Calculated properties

Formula, Symmetry, Theory, Remark, ΔE_mix vs. I4cm PbNbNO2 and I4cm BaNbNO2 [meV atom⁻¹]
tetragonal Nb2PbBaN2O4, "I4mm, tetragonal", HSE06, doubtful: it includes the strain energy of another functional's geometry, -0.221